Computed values

Ti(NH3)I2 on the N/Ti-terminated (100) surface of TiN by rev-vdW-DF2 -> net Bader charge of the adsorbate 0.11 e, adsorbate-induced work function change, one adsorbate per 1.07 nm² 0.15 eV, wavenumber of the stiffest harmonic adsorbate mode 3435 cm^-1
atomic H adsorbed on β-Si3N4(0001) with 6.0 Si-H and 6.0 NH per nm², coverage 0.67 per nm² by r2SCAN+rVV10 -> net Bader charge of the adsorbate -0.01 e, adsorption-induced change in vacuum level, ΔE_vac 0.04 eV, absolute value of the Hirshfeld magnetic moment on the adsorbate 0.76 μB
CH2NCH adsorbed on Mo/Si-terminated tetragonal MoSi2(110) by rev-vdW-DF2 -> net Bader charge of the adsorbate -1.84 e, adsorbate-induced work function change, one adsorbate per 1.25 nm² -0.14 eV, wavenumber of the stiffest harmonic adsorbate mode 3067 cm^-1
AlH adsorbed on the Rh(111) surface by rev-vdW-DF2 -> net Bader charge of the adsorbate 1.22 e, adsorbate-induced work function change, one adsorbate per 1.01 nm² -0.03 eV, wavenumber of the stiffest harmonic adsorbate mode 1863 cm^-1
Mo((CH3)3CN)2/Mo3Si(110) (Si-terminated) by rev-vdW-DF2 -> net Bader charge of the adsorbate -1.16 e, adsorbate-induced work function change, one adsorbate per 2.03 nm² -0.62 eV, wavenumber of the stiffest harmonic adsorbate mode 3016 cm^-1
CO adsorbed on amorphous Al2O3 with 7.2 OH per nm², coverage 0.90 per nm², intact by r2SCAN+rVV10 (remark: one small patch, and a learned potential made the glass; the surface is metastable, as it has a lower form) -> net Bader charge of the adsorbate -0.02 e, adsorption-induced change in vacuum level, ΔE_vac -0.24 eV
Al(CH3CH(CH2)CH3)F(ads) on RhAl(110) (Al/Rh-terminated) by rev-vdW-DF2 -> net Bader charge of the adsorbate 0.35 e, adsorbate-induced work function change, one adsorbate per 1.01 nm² -0.20 eV, wavenumber of the stiffest harmonic adsorbate mode 2999 cm^-1
Si(OEt)4 adsorbed on amorphous SiO2 with 4.1 OH per nm², coverage 0.69 per nm², intact by r2SCAN+rVV10 (remark: one small patch, and a learned potential made the glass; the surface is metastable, as it has a lower form) -> net Bader charge of the adsorbate 0.08 e, adsorption-induced change in vacuum level, ΔE_vac -0.52 eV
SiH3SiH2SiH2 on the Co/Si-terminated (100) surface of CoSi by rev-vdW-DF2 (remark: an adsorbate has partly split; some starts fell apart, so it may be short-lived) -> net Bader charge of the adsorbate 0.10 e, adsorbate-induced work function change, one adsorbate per 1.17 nm² -0.20 eV, wavenumber of the stiffest harmonic adsorbate mode 2132 cm^-1
cyclo[C(C(C)(CH2))CHCC(C)CHCH](ads) on Ru(10-11) by rev-vdW-DF2 -> net Bader charge of the adsorbate -1.69 e, adsorbate-induced work function change, one adsorbate per 1.59 nm² -0.51 eV, wavenumber of the stiffest harmonic adsorbate mode 3076 cm^-1
SiHBr2 on Si-terminated TiSi(210) (b < c < a setting) by rev-vdW-DF2 -> net Bader charge of the adsorbate -0.69 e, adsorbate-induced work function change, one adsorbate per 0.97 nm² 0.21 eV, wavenumber of the stiffest harmonic adsorbate mode 2057 cm^-1
EtCOOH adsorbed on Ir(111), with a quarter layer of O in fcc hollows (2×2), coverage 0.98 per nm², intact by r2SCAN+rVV10 (remark: at best metastable, as a reacted form is lower in r2SCAN+rVV10) -> net Bader charge of the adsorbate 0.10 e, adsorbate-induced work-function shift, Δφ -1.03 eV
Mo(CO) adsorbed on Mo(110) precovered with 8.0 O per nm², 1.12 nm² cell by rev-vdW-DF2 (remark: the layer rearranges into a higher form than its reference, and a lower one may exist) -> net Bader charge of the adsorbate -0.48 e, ΔWF on adsorption -0.34 eV, wavenumber of the stiffest harmonic adsorbate mode 1235 cm^-1
SiMe3(OH) adsorbed on Si(100)-(2×1), with one H on each dimer atom, coverage 0.85 per nm², intact by r2SCAN+rVV10 -> net Bader charge of the adsorbate -0.03 e, adsorption-induced change in vacuum level, ΔE_vac -0.24 eV
AlMe3 adsorbed on GaN(0001), with three Cl for every four top Ga atoms, coverage 0.95 per nm², intact by r2SCAN+rVV10 (remark: the slab has an unscreened polarization field; at best metastable, as a reacted form is lower in r2SCAN+rVV10; a bond of the surface opens) -> net Bader charge of the adsorbate 0.38 e, adsorption-induced change in vacuum level, ΔE_vac -0.25 eV
CH4 adsorbed on (110)-oriented, Al/Ni-terminated NiAl after prior adsorption of 5.3 CH3 per nm², 0.94 nm² cell by rev-vdW-DF2 -> net Bader charge of the adsorbate -0.02 e, ΔWF on adsorption -0.02 eV, wavenumber of the stiffest harmonic adsorbate mode 3053 cm^-1
IrCp(CO) adsorbed on Al/Ir-terminated IrAl(110) by rev-vdW-DF2 -> net Bader charge of the adsorbate -0.88 e, adsorbate-induced work function change, one adsorbate per 1.02 nm² -0.87 eV, wavenumber of the stiffest harmonic adsorbate mode 3164 cm^-1
SiMeCl3 adsorbed on bare Ge(100), with buckled dimers (p(2×2)), coverage 0.78 per nm², intact by r2SCAN+rVV10 (remark: at best metastable, as a reacted form is lower in r2SCAN+rVV10) -> net Bader charge of the adsorbate -0.02 e, adsorption-induced change in vacuum level, ΔE_vac -0.34 eV
CH3NHCH2 adsorbed on Ni(111) by rev-vdW-DF2 -> net Bader charge of the adsorbate -0.10 e, adsorbate-induced work function change, one adsorbate per 0.85 nm² -1.26 eV, wavenumber of the stiffest harmonic adsorbate mode 3341 cm^-1
CoCp2 adsorbed on bare Cu(111), coverage 1.14 per nm², intact by r2SCAN+rVV10 -> net Bader charge of the adsorbate 0.29 e, adsorbate-induced work-function shift, Δφ -2.01 eV, absolute value of the Hirshfeld magnetic moment on the adsorbate 0.50 μB
AlH2 on the γ-TiAl(110) surface terminated by Al by rev-vdW-DF2 (remark: some starts fell apart, so it may be short-lived) -> net Bader charge of the adsorbate -0.67 e, adsorbate-induced work function change, one adsorbate per 1.37 nm² 0.19 eV, wavenumber of the stiffest harmonic adsorbate mode 1820 cm^-1
GaMe3 adsorbed on fluorinated β-Ga2O3(010), with 2.9 terminal F and 8.7 bridging F per nm², coverage 0.73 per nm², intact by r2SCAN+rVV10 (remark: partly dissociated, with a bond stretched by over 18%; the surface is metastable, as it has a lower form; at best metastable, as a reacted form is lower in r2SCAN+rVV10) -> net Bader charge of the adsorbate 0.37 e, adsorption-induced change in vacuum level, ΔE_vac -1.23 eV
CH3CCHC on the Co/Si-terminated (110) surface of CoSi2 by rev-vdW-DF2 -> net Bader charge of the adsorbate -2.03 e, adsorbate-induced work function change, one adsorbate per 1.21 nm² -0.24 eV, wavenumber of the stiffest harmonic adsorbate mode 2992 cm^-1
O2 adsorbed at the hydroxylated (001) surface of anatase TiO2, with a terminal OH density of 4.7 nm⁻², coverage 0.78 per nm², intact by r2SCAN+rVV10 (remark: the real surface's reconstruction is left out) -> net Bader charge of the adsorbate -0.01 e, adsorption-induced change in vacuum level, ΔE_vac -0.03 eV, absolute value of the Hirshfeld magnetic moment on the adsorbate 1.98 μB